Crystal & Symmetry & Method & Remark & Result \\
\hline
hexagonal GaN (10-10) covered by tetragonal HfO2 (101), fit 2 & - & r²SCAN+rVV10 & - & work of separation 1.51 J/m²; shortest distance across 1.83 Å; interface dipole -0.304 eV \\
hexagonal GaN (0001)A covered by tetragonal In (101), fit 3 & - & r²SCAN+rVV10 & - & shortest distance across 2.17 Å \\
cubic Pd3Sn (111) covered by cubic Ag (111) & - & r²SCAN+rVV10 & - & work of separation 2.58 J/m²; shortest distance across 2.84 Å; contact potential -0.118 eV \\
cubic NaCl (100) covered by cubic Ni (100) & - & r²SCAN+rVV10 & this method failed a lab check: work of separation & work of separation 0.517 J/m² \\
Pm-3m KZnF3(100) on P42/mnm MgF2(100) & - & r²SCAN+rVV10 & - & work of separation 0.821 J/m²; shortest distance across 1.88 Å; interface dipole -1.24 eV \\
orthorhombic CsO (010) covered by cubic CdSe (111)A & - & r²SCAN+rVV10 & - & work of separation 0.660 J/m²; shortest distance across 2.29 Å; interface dipole 1.73 eV \\
junction between InxGa1−xAs (x = 0.75) and Al0.4375Ga0.5625As0.5Sb0.5 (substrate: In0.25Al0.75As(001)) & - & HSE06 + SOC & - & electron barrier from the first layer into the second 1.04 eV; hole barrier from the first layer into the second -0.165 eV; computed first layer's gap 0.468 eV; computed second layer's gap 1.34 eV \\
Fm-3m NdSb(100) on Fm-3m CdO(100) & - & r²SCAN+rVV10 & - & shortest distance across 2.35 Å; interface dipole 0.102 eV \\
monoclinic As2Se3 (010) covered by cubic BaSnO3 (100) & - & r²SCAN+rVV10 & - & work of separation 0.540 J/m²; shortest distance across 2.75 Å; interface dipole 0.317 eV \\
tetragonal VW4B3 & P4/mbm, no. 127 & r2SCAN & - & density 14.94 g/cm³; energy above competing phases 16 meV/atom; cohesive energy 7.34 eV/atom; states at Fermi level 0.42 per eV per atom \\
rhombohedral InF3 (10-14) covered by hexagonal Ti2GaC (0001), fit 2 & - & r²SCAN+rVV10 & - & shortest distance across 2.10 Å; interface dipole -1.16 eV \\
trigonal Pr2O2S (01-11) on orthorhombic PbBr2 (101) & - & r²SCAN+rVV10 with HSE06 band edges & 4f levels left out & valence offset (film less substrate) 0.896 eV; conduction offset (film less substrate) 1.26 eV \\